crystal	case	method	remark	log10 of the high-pressure rate constant in s⁻¹ (200 °C)	log10 of the high-pressure rate constant in s⁻¹ (300 °C)	log10 of the high-pressure rate constant in s⁻¹ (400 °C)
gas-phase reaction Ba(OtBu)2 → Ba(OH)(OtBu) + Me2C=CH2	-	transition-state theory on r2SCAN-D4//PBE0-D3(BJ)	not checked against measurements	-14.8	-9.9	-6.5
the gas-phase reaction SiH3(NiPr2) → SiH3(NHiPr) + propene	-	transition-state theory on ωB97M-V//PBE0-D3(BJ)	not checked against measurements	-18.6	-13.0	-9.0
gas-phase reaction Zr(NEtMe)(OMe)3 → ZrH(OMe)3 + MeN=CHMe	-	transition-state theory on r2SCAN-D4//PBE0-D3(BJ)	not checked against measurements; the saddle lies below the separated products	-4.1	-1.1	1.1
gas-phase reaction GaH2(nPr) → GaH + C3H8	-	transition-state theory on CCSD(T)//PBE0-D3(BJ)	not checked against measurements	-11.8	-7.4	-4.4
the gas-phase reaction PH2(NEt2) → PH + HNEt2	-	transition-state theory on PBE0-D3(BJ)	not checked against measurements; the products need a change of spin	-9.6	-5.6	-2.7
the gas-phase reaction Zr(nBu)(NMe2)3 → ZrH(NMe2)3 + C4H8	C4H8: 1-butene	transition-state theory on CCSD(T)//PBE0-D3(BJ)	not checked against measurements	-1.6	0.9	2.7
gas-phase reaction BiH2(OiPr) → BiH2(OH) + propene	-	transition-state theory on ωB97M-V//PBE0-D3(BJ)	not checked against measurements	-14.2	-9.3	-5.8
gas-phase reaction SiH3(CF3) → SiH2 + CHF3	-	transition-state theory on CCSD(T)//PBE0-D3(BJ)	not checked against measurements	-19.9	-14.0	-9.9
gas-phase reaction InH2(nPr) → InH + C3H8	-	transition-state theory on ωB97M(2)//PBE0-D3(BJ)	not checked against measurements	-11.6	-7.3	-4.3
gas-phase reaction BiH2(hmds) → BiH + SiMe3(NHSiMe3)	hmds: bis(trimethylsilyl)amido	transition-state theory on ωB97M-V//PBE0-D3(BJ)	not checked against measurements; the products need a change of spin	-3.0	-0.2	1.8
gas-phase reaction Sn(NEt2)2 → Sn(NHEt)(NEt2) + C2H4	-	transition-state theory on PBE0-D3(BJ)	not checked against measurements	-14.2	-9.3	-5.9
the gas-phase reaction Zr(NMe2)3(NEt2) → ZrH(NMe2)3 + EtN=CHMe	-	transition-state theory on PBE0-D3(BJ)	not checked against measurements; the saddle lies below the separated products	-5.2	-2.0	0.3
gas-phase reaction Mo(NEtMe)4 → MoH(NEtMe)3 + MeN=CHMe	-	transition-state theory on ωB97M-V//PBE0-D3(BJ)	not checked against measurements; the saddle lies below the separated products; a ground state's spin is unsure; the products need a change of spin	-0.3	2.1	3.8
gas-phase reaction BH2(NEtMe) → BH3 + MeN=CHMe	-	transition-state theory on ωB97M-V//PBE0-D3(BJ)	not checked against measurements; the saddle lies below the separated products	-9.8	-5.7	-2.9
gas-phase reaction SiH3Et → SiH4 + C2H4	-	transition-state theory on CCSD(T)//PBE0-D3(BJ)	not checked against measurements	-24.8	-18.2	-13.6
gas-phase reaction In(OiPr) → InH + Me2CO	-	transition-state theory on r2SCAN-D4//ωB97M-V	not checked against measurements; the saddle lies below the separated products	0.3	2.9	4.4
the gas-phase reaction Y(nPr)3 → YH(nPr)2 + propene	-	transition-state theory on r2SCAN-D4//PBE0-D3(BJ)	not checked against measurements; the saddle lies below the separated products	6.6	7.8	8.7
gas-phase reaction BiH2(tBu) → BiH + isobutane	-	transition-state theory on ωB97M(2)//PBE0-D3(BJ)	not checked against measurements; the products need a change of spin	-2.9	0.0	2.0
gas-phase reaction TaF4(OiPr) → TaF4(OH) + propene	-	transition-state theory on CCSD(T)//PBE0-D3(BJ)	not checked against measurements	-7.6	-3.9	-1.4
gas-phase reaction Si(OMe)3(OiPr) → Si(OH)(OMe)3 + propene	-	transition-state theory on ωB97M-V//PBE0-D3(BJ)	not checked against measurements	-14.0	-9.1	-5.7
gas-phase reaction SiCl3(OiPr) → SiHCl3 + Me2CO	-	transition-state theory on CCSD(T)//PBE0-D3(BJ)	not checked against measurements	-20.3	-14.5	-10.3
gas-phase reaction BMe2(OiPr) → BMe2(OH) + propene	-	transition-state theory on ωB97M-V//PBE0-D3(BJ)	not checked against measurements	-14.6	-9.6	-6.1
gas-phase reaction InEt3 → InHEt2 + C2H4	-	transition-state theory on ωB97M(2)//PBE0-D3(BJ)	not checked against measurements	-3.9	-1.0	1.1
gas-phase reaction GeMe3(NiPr2) → GeMe3(NHiPr) + propene	-	transition-state theory on ωB97M-V//PBE0-D3(BJ)	not checked against measurements	-16.1	-11.0	-7.4